Computed values

Within r2SCAN+rVV10, CoRuPd$_{2}$Si$_{2}$ in P$\bar{4}$m2, no. 115 (remark: doubtful: the cell and its end members may not have kept one structure) is found to have an energy of mixing ΔE$_{mix}$ (reference states: CoPdSi and RuPdSi, both in space group P4/nmm) of -42.60 meV per atom.